GeSi2N4 (R3m), C substituting for N (site 4 of 4), 1 in 16; mBJ; net spin magnetization integrated over the cell 1 μ_B; highest spin moment of any atom 0.389 μ_B
epsilon-indium monoselenide, indium-site lead (site 2 of 2), under +1.5% of biaxial strain in the (0001) plane, 1 in 16; PBE+D3(BJ) (remark: doubtful: the moment doesn't fit the electron count, so bands are partly filled on this k-mesh); net spin magnetization integrated over the cell 0.733 μ_B; highest spin moment of any atom 0.067 μ_B
MgZn5O6 (R3), neutral Zn vacancy (site 1 of 3), 24-atom cell; PW91; net spin magnetization integrated over the cell 1.953 μ_B; highest spin moment of any atom 0.357 μ_B
beta-Ge3N4 (P63/m), neutral N vacancy (site 1 of 2), 42-atom cell; DFT-PBEsol; net spin magnetization integrated over the cell 0.921 μ_B; highest spin moment of any atom 0.149 μ_B
GaAl3N2P2 (Pm), phosphorus-site selenium (next to 2 Al and 2 Ga), 1 in 8; DFT-PBE (remark: doubtful); net spin magnetization integrated over the cell 0.282 μ_B; highest spin moment of any atom 0.008 μ_B
SiO2 (silica) (Pna21), silicon-site antimony, 25% Sb; mBJ; net spin magnetization integrated over the cell 1 μ_B; highest spin moment of any atom 0.259 μ_B
Ba2F2BrCl (P4mm), chlorine-site oxygen, 1 in 4; DFT (r2SCAN); net spin magnetization integrated over the cell 1 μ_B; highest spin moment of any atom 0.754 μ_B
YSi2NbO8 (I-4m2), silicon-site gallium (site 1 of 2), 25% Ga; DFT-PBEsol; net spin magnetization integrated over the cell 0.995 μ_B; highest spin moment of any atom 0.084 μ_B
ordered W0.25Mo0.75S2 (Pmm2), neutral molybdenum-site vacancy (site 2 of 3), 24-atom cell; B3LYP (remark: doubtful); net spin magnetization integrated over the cell 0.500 μ_B; highest spin moment of any atom 0.225 μ_B
CdZn2S3 (P3m1), cadmium-site copper, 1 in 4; DFT (r2SCAN) (remark: doubtful: the moment doesn't fit the electron count, so bands are partly filled on this k-mesh); net spin magnetization integrated over the cell 0.776 μ_B; highest spin moment of any atom 0.300 μ_B
3C-SiC (F-43m), neutral Si vacancy, 32-atom cell; DFT-PBE; net spin magnetization integrated over the cell 2 μ_B; highest spin moment of any atom 0.139 μ_B
NaBiF4 (sodium bismuth fluoride) (R-3m), bismuth-site zinc, 1 in 4; DFT (LDA) (remark: doubtful: the moment doesn't fit the electron count, so bands are partly filled on this k-mesh); net spin magnetization integrated over the cell 0.817 μ_B; highest spin moment of any atom 0.061 μ_B
Ba4Nb2O9 (P63/m), barium-site potassium (site 3 of 3), 1 in 8; DFT-PBE; net spin magnetization integrated over the cell 1 μ_B; highest spin moment of any atom 0.122 μ_B
willemite-II silicon nitride, nitrogen-site carbon, 1 in 16; r²SCAN+rVV10; net spin magnetization integrated over the cell 1 μ_B; highest spin moment of any atom 0.383 μ_B
PbTiO3 (lead titanate) (Cmm2), oxygen-site phosphorus (2-fold site), under -2.4% of biaxial strain in the (110) plane, 1 in 24; DFT (LDA); net spin magnetization integrated over the cell 1 μ_B; highest spin moment of any atom 0.477 μ_B
kalsilite KAlSiO4 (P31c), silicon-site gallium, 1 in 6; PBEsol+D3(BJ); net spin magnetization integrated over the cell 1 μ_B; highest spin moment of any atom 0.191 μ_B
zircon-type hafnium silicate, oxygen-site phosphorus, 1 in 24; DFT (r2SCAN); net spin magnetization integrated over the cell 1 μ_B; highest spin moment of any atom 0.293 μ_B
Ge2SiN4 (Cc), neutral Ge vacancy (site 1 of 2), 28-atom cell; DFT-PBEsol; net spin magnetization integrated over the cell 4 μ_B; highest spin moment of any atom 0.479 μ_B
InGa3Al2N6 (P3m1), neutral Ga vacancy (site 1 of 3), 36-atom cell; DFT-PBEsol (remark: doubtful: the moment doesn't fit the electron count, so bands are partly filled on this k-mesh); net spin magnetization integrated over the cell 2.113 μ_B; highest spin moment of any atom 0.501 μ_B
ordered MoS1.5Te0.5 (P3m1), tellurium-site arsenic, 1 in 4; DFT (LDA) (remark: doubtful); net spin magnetization integrated over the cell 0.000 μ_B; highest spin moment of any atom 0.000 μ_B
WVS2Se2 (P3m1), neutral oxygen interstitial, 24-atom cell; PBE+D3(BJ); net spin magnetization integrated over the cell 0.178 μ_B; highest spin moment of any atom 0.092 μ_B
6H-rubidium magnesium fluoride, neutral rubidium-site vacancy (site 1 of 2), 30-atom cell; DFT-PBE; net spin magnetization integrated over the cell 1.001 μ_B; highest spin moment of any atom 0.180 μ_B
B20 cobalt monosilicide (P213), cobalt-site zinc, 1 in 16; DFT (r2SCAN) (remark: doubtful: the moment doesn't fit the electron count, so bands are partly filled on this k-mesh); net spin magnetization integrated over the cell 0.545 μ_B; highest spin moment of any atom 0.069 μ_B
MgSbF5 (P21/c), Fe substituting for Mg, 1 in 4; WC; net spin magnetization integrated over the cell 4 μ_B; highest spin moment of any atom 3.662 μ_B